Simulation summary

With r²SCAN+rVV10//rev-vdW-DF2, we obtain for SiCl4 on Ni-terminated δ-Ni2Si(100) (b < a < c setting) with 15.3 Si nm⁻² preadsorbed (A = 1.05 nm²) (remark: the same calculation in rev-vdW-DF2 missed its lab check on clean surfaces) an adsorbate binding energy (negative = attractive) of -0.47 eV.

Calculations on Ru(PhEt)(chd) adsorbed on Ru(10-15) precovered with 1.2 PhEt per nm² (1.69 nm² cell, PhEt: ethylbenzene, chd: 1,3-cyclohexadiene) with r²SCAN+rVV10//rev-vdW-DF2 (remark: the same calculation in rev-vdW-DF2 missed its lab check on clean surfaces; an adsorbate's ring lies on the surface, and has nearly left its metal) yield an adsorbate binding energy (negative = attractive) of -5.85 eV.